Calculated properties

compound & space group & method & result & experimental value \\
\hline
tetragonal Cr$_2$Pt$_4$NiPd & I4/mmm, no. 139 & HSE06 & volume 14.4 Å³ per atom & - \\
rhombohedral Ba$_3$Mg$_3$AsN$_2$H$_3$ & R3, no. 146 & PBEsol & elastic constant C33 46.39 GPa; elastic constant C44 35.08 GPa; Poisson's ratio (Hill average) 0.252; longitudinal speed of sound in a polycrystal 4.206 km/s; transverse speed of sound in a polycrystal 2.422 km/s; elastic Debye temperature 303.5 K & - \\
Cs3RbAu2Bi2 & Pm & HSE06 & calculated smallest direct gap 1.245 eV & - \\
α-MgH2 & P42/mnm & r2SCAN & bulk modulus 54 GPa & bulk modulus = 45 GPa (TiO2 type) \\